Calculated properties

1. Ge$_4$La$_3$Rh$_4$ (#71), r2SCAN-optimized geometry with lattice parameters a < b < c: HSE06 + Boltzmann transport with a constant relaxation time (remark: the same calculation in r2SCAN missed its lab check on Hall coefficients for a constant mean free path; so anisotropic that a polycrystal's value can lie far from the mean) ordinary low-field Hall coefficient R$_H$ for B ∥ a at 295 K (negative for electrons) 14.0 ×10⁻¹⁰ m³/C, weak-field ordinary Hall coefficient at 295 K with the magnetic field along the b axis -1.73 ×10⁻¹⁰ m³/C, initial slope dρ_H/dB of the ordinary Hall resistivity at 295 K for B ∥ c (negative if electron-like) -2.96 ×10⁻¹⁰ m³/C, directionally averaged low-field Hall coefficient R$_0$ at T = 295 K 3.09 ×10⁻¹⁰ m³/C
2. Pd$_3$Ta$_4$Te$_{16}$ (#12), relaxed using the r2SCAN functional, b the shortest axis and a the longest: r2SCAN+SOC + Boltzmann transport with a constant relaxation time (remark: the same calculation in r2SCAN missed its lab check on Hall coefficients for a constant mean free path; without dispersion, so weakly bound layers or chains may lie too far apart; the mean Hall coefficient's sign depends on the scattering that is assumed; may not be converged; so anisotropic that a polycrystal's value can lie far from the mean) directionally averaged low-field Hall coefficient R$_0$ at T = 295 K -1.66 ×10⁻¹⁰ m³/C